DFT results

| Compound | System | Functional | Remark | Quadrupole coupling C_Q of ¹⁷O [MHz] | Field-gradient asymmetry η |
|---|---|---|---|---|---|
| a-InZnO (In:Zn = 1:5) | O atom (neighbours Zn at 1.98 Å (which has 4 O), Zn at 2.02 Å (4 O), In at 2.18 Å (5 O), In at 2.34 Å (5 O); 2.62 Å from the defect) at an O vacancy holding one H (charge +1; as H on metal; the missing O was bonded to 2 In and 1 Zn; nearest metals Zn at 2.0 Å, In at 2.1 Å, In at 2.5 Å, Zn at 2.8 Å and Zn at 3.2 Å) | r2SCAN | such values missed their lab check; a learned potential made the glass; the sign means little, as η is near 1 | -2.32 | 0.87 |